DFT results

[DFT (LDA)] MgCdZn2O4 (space group I-4m2) (remark: doubtful: it includes the strain energy of another functional's geometry): formation energy = -1.70 eV/atom
[PET-OMAD-S+D3(BJ) (machine-learned potential)] hexagonal Na3Ba3Sb2Bi (space group P-62m, #189): formation energy = -0.87 eV/atom
[DFT-r2SCAN] rhombohedral Hf2WTiC4 (space group R3m, #160): formation energy = -0.81 eV/atom
[DFT-r2SCAN] orthorhombic LaRhGe2 (space group Cmcm, #63): formation energy = -0.93 eV/atom